DFT results

Within r²SCAN, Y3AuGe3 [C2/m] is found to have a mean Bader charge (Y) of 1.60 e, a mean Bader charge (Au) of -1.23 e and a mean Bader charge (Ge) of -1.19 e.

trigonal Sr3ZnRu2O9 [P-3m1] was studied in r²SCAN, where its mean Bader charge (Sr) equals 1.65 e, its mean Bader charge (Zn) equals 1.45 e, its mean Bader charge (Ru) equals 2.11 e and its mean Bader charge (O) equals -1.18 e.

rhombohedral Lu3Pd4 [R-3] was studied in r²SCAN, where its mean Bader charge (Lu) equals 1.65 e and its mean Bader charge (Pd) equals -1.24 e.

tetragonal YNiRhGa2 [P4/nmm] was studied in r²SCAN, where its mean Bader charge (Y) equals 1.79 e, its mean Bader charge (Ni) equals -0.82 e, its mean Bader charge (Rh) equals -0.93 e and its mean Bader charge (Ga) equals -0.02 e.